Calculated properties

* monoclinic Al<sub>2</sub>In<sub>2</sub>BN<sub>2</sub>As<sub>3</sub> (Pm): DFT-PBEsol density of states within about 0.4 eV of the Fermi energy 0.166 states/eV per atom, In<sub>4</sub>BN<sub>2</sub>As<sub>3</sub>–Al<sub>4</sub>BN<sub>2</sub>As<sub>3</sub> mixing energy (R3m endmembers as reference) -1.286 meV atom⁻¹
* PtIrGeSi3 (Cm): DFT-PBEsol density of states within about 0.4 eV of the Fermi energy 0.230 states/eV per atom
* tetragonal CoIn<sub>5</sub> (I4/mcm), Ni<sub>Co</sub>, 1 in 4: DFT-HSE06 density of states within about 0.4 eV of the Fermi energy 0.364 states/eV per atom
* hexagonal Y<sub>2</sub>NiSi<sub>3</sub> (P6/mmm), neutral B<sub>i</sub>, 24-atom cell: optB88-vdW density of states within about 0.4 eV of the Fermi energy 0.364 states/eV per atom
* orthorhombic Au<sub>2</sub>GaSn<sub>2</sub> (Cmc2<sub>1</sub>), Cd<sub>Ga</sub>, 1 in 6: r2SCAN+D3(BJ) density of states within about 0.4 eV of the Fermi energy 0.296 states/eV per atom
* HfPtGe (P31m), Pd substituting for Pt, 1 in 9: DFT-PBEsol density of states within about 0.4 eV of the Fermi energy 0.405 states/eV per atom
* triclinic SrCa<sub>3</sub>Rh (P-1), neutral Vac<sub>Ca</sub> (10-fold site), 30-atom cell: r2SCAN+SOC density of states within about 0.4 eV of the Fermi energy 0.660 states/eV per atom
* tetragonal SrCu<sub>4</sub>Sn<sub>2</sub> (I4/mcm): SOGGA density of states within about 0.4 eV of the Fermi energy 0.296 states/eV per atom
* epsilon-TiO: DFT (LDA) density of states within about 0.4 eV of the Fermi energy 0.281 states/eV per atom
* brownmillerite Sr<sub>2</sub>MnGaO<sub>5</sub>, neutral Vac<sub>Mn</sub>, 36-atom cell: DFT-PBEsol density of states within about 0.4 eV of the Fermi energy 0.145 states/eV per atom, spin polarization ratio near the Fermi energy 99.07 %, net spin magnetisation per cell 9 Bohr magnetons, largest atomic spin magnetic moment 2.750 Bohr magnetons
* Ti6TaAlC4 (P-6m2): vdW-DF-C09 density of states within about 0.4 eV of the Fermi energy 0.472 states/eV per atom
* orthorhombic CsUTiTe<sub>5</sub> (Pmma), neutral Vac<sub>Te</sub> (4-fold site), 32-atom cell: DFT-r2SCAN density of states within about 0.4 eV of the Fermi energy 0.398 states/eV per atom, spin polarization ratio near the Fermi energy 51.18 %, net spin magnetisation per cell 9.647 Bohr magnetons, largest atomic spin magnetic moment 2.186 Bohr magnetons